DFT results

DFT (PBEsol) predicts that a rutile cell of 8 TiO2 formula units with 2 Ti replaced with Al and 1 O atom removed ((101) film, biaxial strain ε = +1%, minimum-energy configuration among those sampled, P1, ideal rutile coordinate system) (remark: not checked against measurements; undoped rutile TiO2 comes out much too soft; includes local shifts around the defects) has a mean polar off-centring of titanium along the a axis of 0.050 angstrom, an average polar displacement of Ti along b of 0.049 angstrom, a c component of the average Ti polar displacement of 0.046 angstrom and a point-charge polarization with formal ionic charges of 15.0 μC cm⁻².
binary-encounter-Bethe (BEB) theory on Hartree-Fock orbitals with an ωB97M-V threshold predicts that gaseous TiF2Cl2 (name: dichlorodifluorotitanium) (remark: not checked against measurements; Hartree-Fock's electronic state may differ from DFT's) has a σ_ion (total, electron impact, 15 eV) of 0.480 Å², a σ_ion (total, electron impact, 20 eV) of 2.44 Å², a σ_ion (total, electron impact, 30 eV) of 5.77 Å², a σ_ion (total, electron impact, 50 eV) of 8.86 Å², a σ_ion (total, electron impact, 70 eV) of 9.82 Å² and a σ_ion (total, electron impact, 100 eV) of 9.95 Å².
LAK ΔSCF on r2SCAN geometries predicts that a Ga atom (neighbours O at 1.89, 1.90, 2.00 and 2.13 Å; H at 1.64 Å; nearest metal Zn at 2.87 Å; 1.64 Å from the defect) at interstitial H (charge -1; as H on metal; nearest metals Ga at 1.6 Å, Zn at 1.8 Å, Zn at 2.5 Å, Ga at 2.6 Å and Zn at 2.7 Å) in amorphous InGaZnO4 (cooled at 3 K/ps) (remark: not checked against measurements; a learned potential made the glass; usually not the lowest form at this charge; without the cell's charged background, about 0.2 eV higher per unit of positive charge) has a XPS chemical shift ΔEb of the Ga 2p level relative to its mean in the defect-free film of -0.16 eV.
DD-PBE0 on HSE06 geometries predicts that a vacancy of Si in zinc-blende SiGe in F-43m (an ordered alloy, charge -3, spin 1/2, about C2v symmetry) has a total spin population on the Ge atoms of 0.58 electrons and a total spin population on the Si atoms of 0.42 electrons.
RPBE//r2SCAN+rVV10 gives the reaction Zn(CH3)2(g) + H* → ZnCH3* + CH4(g) (exchange with a surface group; the molecule's C atom bonds to the surface group's H atom, and the rest of the molecule stays on the surface) at a surface P atom on H-covered GaP(001)-2×2 (one H on each dimer, 1.18 nm² cell) (remark: not checked against measurements) an energy barrier measured from the adsorbed state of 0.90 eV, a transition state energy with respect to the isolated reactants of 1.27 eV, a reverse barrier height with respect to the products in their adsorbed state of 2.14 eV and an Ea,overall incl. desorption (largest energy increase from any state to a later one) of 1.27 eV.
r2SCAN-D4/SMD//B3LYP-D4 with 12 explicit outer waters gives the aqueous half-reaction [Ti(OH)4(H2O)2] + e⁻ ⇌ [Ti(OH)4(H2O)2]⁻ (remark: the method's mean absolute error on like measurements is 0.30 V) a standard reduction potential vs. SHE of -1.21 V.
r2SCAN+rVV10 on rescaled r2SCAN geometries predicts that the V_Al–S complex in Al2Cu in I4/mcm, no. 140 (S with 4 Al and 2 Cu neighbors, incl. Al vacancy formation, μ_S from H2S with H2 as product, μ_Al from pure Al) (remark: not checked against measurements) has a solution energy E_sol excluding zero-point energy of 0.52 eV and a ZPE-corrected solution energy (ZPE from r2SCAN) of 0.43 eV.
DFT (PBEsol) gives Sr-site-substituted SrTiO3 in the perovskite structure (1 Ca per 8 f.u.) (P1 crystal, free of mechanical stress) (remark: not checked against measurements) a lowest optical phonon frequency ω(Γ) for the 40-atom cell with no LO-TO correction of 38 cm⁻¹ and a maximum optical phonon frequency at Γ (40-atom cell, LO–TO splitting neglected) of 818 cm⁻¹.
PBE0-D3(BJ)//ωB97X-D3(BJ) predicts that the gas-phase dissociation Ta(NEt)I3 → TaI3 + NEt (remark: not checked against measurements; a ground state's spin is unsure) has an energy required to break the bond at T = 0 K of 6.17 eV.
ωB97X-D3(BJ) gives gaseous SbCl2(OMe)⁻ (doublet, anion of: dichloro(methoxo)antimony) a center-to-ligand Sb-Cl separation of 2.590 angstrom, a Sb–O distance of 1.964 angstrom, a Cl–Sb–Cl valence angle of 162 degrees and an angle Cl-Sb-O of 88 degrees.
r2SCAN-D4//ωB97X-D3(BJ) predicts that the electron-attachment-induced fragmentation of vapor-phase SiH3(NCO) into SiH2(NCO)⁻ and neutral H (remark: not checked against measurements) has a thermochemical reaction threshold ΔE(0 K) of 2.00 eV.
hybrid DFT (HSE06) gives a Mg dopant on a Si site (MgSi) in quartz (SiO2) in P3221, no. 154 (total magnetization (μB): 1 for q = -1, 0 for q = -2) (remark: such values missed their lab check) a lattice relaxation energy in charge state -1, starting from the relaxed structure of charge state -2 of 0.83 eV, a dimensionless Huang–Rhys coupling constant S for the defect relaxing in charge state -1 from its charge -2 geometry of 19, an energy of the effective phonon mode at charge -1, 1D configuration coordinate for the -1/-2 transition of 30 meV, a lattice relaxation energy in charge state -2, starting from the relaxed structure of charge state -1 of 1.36 eV, a dimensionless Huang–Rhys coupling constant S for the defect relaxing in charge state -2 from its charge -1 geometry of 30 and an energy of the effective phonon mode at charge -2, 1D configuration coordinate for the -1/-2 transition of 38 meV.
HSE06-D3//r2SCAN+rVV10 gives CHF3 adsorbate on a bare α-Al2O3(0001) slab (molecular adsorption, coverage 0.73 nm⁻²) (remark: not checked against measurements) an adsorption energy (negative if bound) of -0.73 eV.
DFT (r2SCAN) predicts that the C–O complex (C_N–O_i) in beta-Si3N4 in P63/m, no. 176 (q = -1, 3-fold coordinated N site, host N–Si bond lengths 1.73–1.74 Å) has an average Bader charge of 3 Si atoms 2.1 Å from the defect center of 3.00 e, a q_Bader(Si) for one atom 2.2 Å from the defect center of 3.10 e, an average Bader charge of 2 N atoms 2.5 Å from the defect center of -2.29 e, an average Bader charge of 2 N atoms 2.8 Å from the defect center of -2.31 e, an average Bader charge of 3 N atoms 3.2 Å from the defect center of -2.31 e and an average Bader charge of 2 N atoms 3.5 Å from the defect center of -2.32 e.
DFT (r2SCAN) predicts that O-vacancy defect in an a-In-Ga-O film composition of In:Ga = 1:5 (atomic) (S3 (180-atom structural model)) (remark: a learned potential made the glass; not checked against measurements; the RPA puts such levels lower in energy) has a (+2/0) charge transition level below the conduction band minimum, between the most stable site of each charge state of -0.26 eV.
DFT (PBEsol) predicts that La-substituted polar orthorhombic HfO2 with La on 6.25% of cation sites and 1.56% of the O sites vacant to compensate it (zero stress, one Hf30La2O63 SQS supercell, coherent switching path through the t-phase) (remark: not checked against measurements; the tetragonal structure is distorted) has an energy barrier to polarisation reversal, ΔEb of 63.0 meV per formula unit, an energy of the switched state referenced to the as-built state, dopants staying on the same sites of 41.4 meV per formula unit and a Ps = ΔP/2 along the c axis of 48.0 μC cm⁻².
r2SCAN-D4/SMD//B3LYP-D4 predicts that Si-Si bond cleavage in SiH2(SiH3)-SiH3 (a cluster model of silicon) by F⁻ in aqueous solution (associative pathway, 3 additional explicit waters, etchant concentration 1 mol/L) (remark: this method missed its lab check) has a Gibbs free energy of the reactant complex relative to the separated reactants at 25 °C of 34.6 kJ/mol, an activation free energy from the separated reactants to the first transition state (Si–F bond formation) at 25 °C of 68.8 kJ/mol, a ΔG for forming the first intermediate, an adduct, from the separate reactants at 25 °C of 61.5 kJ/mol, a Gibbs free energy of the second intermediate (bond cleaved, new group on the central atom) relative to the separated reactants at 25 °C of 102.8 kJ/mol, a free energy of the third transition state (Si–O bond forming, hydrogen transfer) with respect to the isolated reactants at 25 °C of 96.4 kJ/mol and a Gibbs free energy change from the separated reactants to the product complex at 25 °C of -18.3 kJ/mol.
B2GP-PLYP-D3(BJ)//ωB97X-D3(BJ) gives the gas-phase dissociative electron attachment e⁻ + EtCOOH → CH3CH2CO2⁻ + H (parent molecule: propionic acid) (remark: not checked against measurements) a thermochemical reaction threshold ΔE(0 K) of 1.34 eV.
r2SCAN molecular dynamics gives the Al knock-on in AlN in P63mc, no. 186 (wurtzite phase, 61.6 eV PKA bonded to 4 N, 192 atoms, T = 0 K, launched ~3° off [11-20] and 33° off the vector to a bonded neighbor, aimed to miss the Al atom 3.1 Å ahead by 0.2 Å, one MD run) a recoil atom kinetic energy after 3.22 fs of 54.84 eV, a recoil atom kinetic energy after 4.87 fs of 46.08 eV, a recoil atom kinetic energy after 7.24 fs of 36.70 eV, a recoil atom kinetic energy after 10.62 fs of 23.42 eV, a recoil atom kinetic energy after 16.82 fs of 10.81 eV and a recoil atom kinetic energy after 24.48 fs of 8.16 eV.
RPBE on rescaled r2SCAN geometries predicts that a freestanding nanowire (growth direction [0001], diameter 0.45 nm) of Pd2Si in P-62m, no. 189 (Pd2Si2 per period, 4 atoms in total) (remark: this method missed its lab check on elements' work functions; partly reconstructed from the ideal cut; counted from a Fermi level inside its gap) has a Φ of 4.03 eV.
CCSD(T)//ωB97X-D3(BJ) predicts that the gas-phase oxygen transfer MoOCl4 + CO → MoCl4 + CO2 (remark: the same calculation in ωB97M-V missed its lab check on activation energies; a far lower saddle may exist; its basis overbinds saddles with such heavy atoms, so the barrier is probably too low) has a ΔH‡(298 K) relative to separated reactants on the singlet surface of 164.5 kJ/mol.
hybrid DFT (HSE06) predicts that a Sn dopant on a Ti site (SnTi) in anatase (TiO2) (ground-state configuration in each charge state) (remark: the supercell may bias an open shell's anisotropy; not checked against measurements) has a change in formation energy per unit tensile biaxial strain in the (001) plane for charge state +1 with the Fermi level at the valence band maximum of -76 meV/%, a minimum ∂E_form/∂ε over orientations, uniaxial tension along [100] with lateral relaxation, charge state +1, Fermi level at Ev of -66 meV/% and an upper limit over orientations of the formation energy vs. tensile strain slope, uniaxial stress along [100], charge +1, Fermi energy at the valence band edge of 5 meV/%.
PBE0-D3(BJ)//ωB97X-D3(BJ) predicts that gaseous MoH(CO)⁻ (quintet, anion of: carbonylhydridomolybdenum) (remark: the singlet is spin-contaminated, so the true gap may differ much; a ground state's spin is unsure) has an electronic energy difference (singlet minus quintet) of 0.51 eV.
DFT (PBEsol) gives the band of the Ge-O stretch of OH bonded to Ge (2 modes per cell) at the reacting site before the step O-H* + Hf(NMe2)4 → O-Hf(NMe2)3* + HNMe2 on (OH + H)/Ge(100)-(2×1) with one pair on every dimer and all pairs oriented alike along the row (lateral cell size 1.3 nm²) a harmonic band position averaged over modes with intensities as weights of 631 cm⁻¹.
DFT (r2SCAN) gives interstitial F at the coincidence interface of C54 TiSi2(001) with Ru(0001) (0.79 nm² of interface per impurity atom, 1:3 surface cell coincidence, in-plane misorientation 29.9°, Ru slab strained by 2% and 1.4%, a axis shortest and c axis longest) (remark: this method missed its lab check; an idealized interface, with no sites tried inside the Ru; the conductor would break within itself first) a Rice-Wang ΔW_sep per solute, solute retained on the cleaved TiSi2 surface (< 0 embrittling) of -4.14 eV and a W_sep(segregated) − W_sep(clean) per unit area, solute on the TiSi2 fracture surface of -0.84 J/m2.
DFT (PBEsol) gives randomly located carbon interstitial defects (C_i) in Ru in P63/mmc, no. 194 (N_defects/N_sites = 12.0/100) a typical nearest-neighbour C–C separation of 2.81 angstrom, a typical separation of C from its nearest Ru neighbour of 1.98 angstrom and a typical nearest-neighbour Ru–Ru separation of 2.60 angstrom.
PBEsol on r2SCAN+rVV10 geometries predicts that an m-ZrO2 (111) slab in vacuum (P21/c, 5 cation layers) (1 H2O adsorbed on each surface per 49 Å² cell) (remark: not checked against measurements; sensitive to the arrangement of H) has an absolute vacuum-level difference between the two surfaces of 0.00 eV.
RPBE on r2SCAN+rVV10 geometries gives Zn adatom on a free-standing 1H-MoS2 monolayer with a nearest-neighbour S divacancy in the top layer (remark: not checked against measurements; assumes that the spin changes freely) a crossing barrier from the upper face to the lower face, with the landed adatom as initial state of 3.60 eV and an Ea for penetration of the sheet from below, from the landing site of 3.44 eV.
B2GP-PLYP-D3(BJ)//ωB97X-D3(BJ) gives the gas-phase dissociative ionization e⁻ + Mg(NH2)(NEt2) → Mg(NEt2)⁺ (rearranged) + NH2 + 2 e⁻ (remark: not checked against measurements) a thermochemical reaction threshold ΔE(0 K) of 10.16 eV.
DFT (LDA) predicts that Y-substituted polar orthorhombic HfO2 with Y on 12.5% of cation sites and 3.12% of the O sites vacant to compensate it (ε_biax = 0%, (111) film, one Hf28Y4O62 SQS, monodomain, axes: 1 long, 3 along P (P = 0 in fluorite)) (remark: not checked against measurements) has a clamped-film piezoelectric coefficient d33,f along the film normal of 0.80 pm/V.
r2SCAN-D4/SMD//B3LYP-D4 gives the aqueous cleavage of the Ge-Si bond of Ge(OSiH3)3-SiH3 (a cluster model of SiGe under its native oxide) by HF (extra explicit waters: 3, etchant: 1 M, mechanism: associative, path: alternative to the lowest found) (remark: this method missed its lab check; ωB97M-V's barriers for Ge and SiGe are far above those from measured etch rates) a ΔG‡ at 25 °C (maximum rise in G from the reactants or any prior minimum) of 172.6 kJ/mol.
PBE0-D3(BJ)//ωB97X-D3(BJ) gives the gas-phase dissociative electron attachment e⁻ + BH2(OMe) → BH(OMe) + H⁻ (remark: not checked against measurements) a thermochemical reaction threshold ΔE(0 K) of 3.67 eV.